CO2 adsorbed on clean Ge(100)-(2×2), primitive cell, buckled dimers, non-dissociative adsorption, θ = 0.78 nm⁻²
functional: r2SCAN+rVV10
min. nonbonded d(O···Ge), O in adsorbate, Ge in surface: 3.46 Å
largest change in C-O bond length on adsorption: 0.001 Å

Si DB with Si_2O backbonding near the interface of HfO2/SiO2/Si(001), 0.6 Å into the Si from interface 1, the upper (001) face of Si against SiO2, total charge +1, reaction: Si-H + H on an anion → bare Si + H2
functional: HSE06 + transition-state theory with a kT/h prefactor
remark: one path at one site in one model; this method missed its lab check
log10 kf (kf in s⁻¹, ZPE-corrected) at 125 °C: 10.6
log10 kf (kf in s⁻¹, ZPE-corrected) at 400 °C: 11.8
log10 of the ZPE-corrected reverse rate constant in s⁻¹ at 125 °C: 9.8
log10 of the ZPE-corrected reverse rate constant in s⁻¹ at 400 °C: 11.3

rutile phase of TiO2, (101) epilayer with +1% biaxial strain, sp. gr. P1
functional: r2SCAN+rVV10
remark: not checked against measurements; its symmetry isn't settled
O contribution to the valence band maximum: 0.96
Ti-projected weight of the conduction band edge: 0.96

the aqueous cleavage of the Ge-Ge bond of Ge(GeH3)(OH)2-GeH3 (a cluster model of germanium) by OH⁻, 3 further explicit waters, etchant at 1 mol/L, associative path
functional: PBE0-D3(BJ)/SMD//B3LYP-D4
remark: this method missed its lab check; the change with temperature is unreliable; ωB97M-V's barriers for Ge and SiGe are far above those from measured etch rates
log10(k_Eyring/s⁻¹) per bond at 80 °C with 1 mol/L etchant: 0.5

Si0.5Ge0.5(100)-(2×1), with one H on each dimer atom, O atom (in C2H2F3O2; bonded to C, and to Si of the surface) of reacted CF3COOH (turned into C2H2F3O2 (with H from the slab, on Si)), coverage 0.82 per nm²
functional: PBEsol ΔSCF on r2SCAN+rVV10 geometries
remark: not checked against measurements; one random arrangement of the alloy; other products may be lower
O 1s core-level shift with respect to C-bound O in gaseous CF3COOH: -2.61 eV

zinc blende GaN doped with 25% Dy on the cation sites, fully relaxed, single Ga36Dy12N48 SQS
functional: DFT (r2SCAN)
remark: not checked against measurements
a-axis lattice parameter: 4.688 Å

clean Cu(111), HfCl4 adsorbed on a full inhibitor layer of benzotriazole (bound by benzotriazole → C6H4N3* + ½ H2; 4.7 per nm²), less one molecule per cell,, A = 1.48 nm², P = 10 Pa
functional: transition-state theory on rev-vdW-DF2//r2SCAN+rVV10
remark: not checked against measurements; the inhibitors move aside, over an unknown barrier; with estimated vibrations
log10 of the equilibrium fractional coverage of the molecular (non-dissociated) precursor state at 250 °C, ignoring its reactions: -3.0

bare, unpassivated (100) TiN, O atom (bonded to C, and to Ti of the surface) of intact adsorbed EtCOOH, surface coverage 0.86 nm⁻²
functional: PBEsol ΔSCF on r2SCAN+rVV10 geometries
remark: not checked against measurements; at best metastable, as a reacted form is lower
core-level O 1s binding-energy shift (relative to O bonded to C in gaseous EtCOOH, after adding the adsorbate-free surface's work function): -2.54 eV

O vacancy near an interface of the Hf0.5Zr0.5O2/SiO2/Si(001) stack, 4.7 Å into the amorphous Hf0.5Zr0.5O2 from interface 3, the second interface of SiO2 with Hf0.5Zr0.5O2, at a site bonded to 2 Hf + 1 Zr
functional: TASK
remark: one site in one model; shallow levels aren't counted; includes a wider rearrangement of the stack; a lower structure may be missing
equilibrium charge state at EF = E_VBM of Si: 2 e
stable charge q with the Fermi energy at the bottom of the Si conduction band: 0.00 e

β-Si3N4, substitutional oxygen on the nitrogen site (ON), N site, CN = 3 (Si), d_avg = 1.73 Å, M = 1 μB (q = 0), 0 μB (q = -1)
functional: r2SCAN + one-dimensional multiphonon theory with HSE06 coupling
remark: one charge is never the lowest (negative U); from an extrapolated curve; other routes probably dominate; such values missed their lab check badly, and real capture can be far faster
hole capture cross-section σp at room temperature via direct multiphonon emission, defect charge q = -1 before capture: 2.4e-20 cm²

isolated neutral Zn–Os atom pair, lowest state found, head-on (180° c.m. scattering), c.m. energies
functional: scalar-relativistic Hartree-Fock
remark: not checked against measurements
distance of closest approach at 300 eV: 0.879 Å
distance of closest approach at 1000 eV: 0.659 Å
distance of closest approach at 3000 eV: 0.4849 Å

amorphous In-Ga-Zn oxide (In:Ga:Zn = 1:3:6), Zn atom (with a share of the trapped electrons; neighbours O at 1.97, 1.98 and 2.02 Å; nearest metal Zn at 2.34 Å; 3.72 Å from the defect) at interstitial H (charge -1; as a hydroxyl; nearest metals Zn at 2.4 Å, Zn at 2.5 Å, Ga at 2.8 Å, Ga at 2.9 Å and Zn at 2.9 Å)
functional: r2SCAN ΔSCF
remark: not checked against measurements; a learned potential made the glass; it may ionize in a larger cell; metals trap two of the electrons, and in HSE06 such forms are almost never as stable as charge +1; without the cell's charged background, about 0.2 eV higher per unit of positive charge
Zn 2p core-level binding energy shift relative to the Zn average in the defect-free film: -1.06 eV

Si(100)-(2×1):Cl with one Cl on each dimer atom, etch step (*Si)SiCl3 + Cl(g) → *Si• + SiCl4(g) (Cl• breaking the last Si-Si back bond; once the site has reacted with 2 Cl2; Ge in place of one of the site's Si neighbours), lateral cell area of 1.18 nm²
functional: HSE06-D3(BJ)//r2SCAN+rVV10 with a ωB97M-V cluster correction
remark: r2SCAN+rVV10 missed its lab check on barriers; a lower path may exist; includes the strain of a crowded layer; semilocal DFT tends to lower or remove radicals' barriers; without the halogen atom's spin-orbit coupling
energy of the TS referenced to the separated reactants: 0.45 eV

the aqueous cleavage of the Si-N bond of SiF-NH at a corner of the cage Si4(NH)6, whose other corners bear H (a cluster model of silicon nitride) by HF2⁻, 3 further explicit waters, etchant at 1 mol/L, an alternative to the lowest path found, associative path
functional: LC-ωPBE-D3(BJ)/SMD//B3LYP-D4
remark: this method missed its lab check; ωB97M-V's Si-N barriers are far below those from measured etch rates
overall free-energy barrier ΔG‡ (25 °C, largest climb from the reactants or any earlier minimum): 59.5 kJ/mol

one Ag atom on free-standing pristine monolayer MoS2 in the 1H phase, under 2% biaxial tension
functional: r2SCAN+rVV10
remark: this method missed its lab check
depth of the deepest binding site below the free-atom energy (positive if bound): 0.86 eV
penetration transition-state energy vs. free atom: 3.85 eV
energy relative to bulk Ag at its deepest site: 2.30 eV
energy change on moving one Ag atom from the bulk to the transition state for crossing the sheet: 7.02 eV

amorphous SiO2 with 4.1 OH per nm², reaction [C8H11O2Si]* + Mo(CO)6 → [C8H11O2Si]Mo(CO)5* + CO at a full inhibitor layer of trimethoxy(phenyl)silane (bound by SiPh(OMe)3 + H* → SiC8H11O2* + CH4O; 2.1 per nm²), less one molecule per cell,, 1.45 nm² cell, gas at 10 Pa
functional: transition-state theory on rev-vdW-DF2//r2SCAN+rVV10
remark: not checked against measurements; one patch of a glass that a learned potential made; the reference layer relaxed to a lower form; the slab has a lower form; with estimated vibrations
log10 of the surface reaction rate constant relative to the adsorbed state, k in s⁻¹, T = 250 °C: -4.0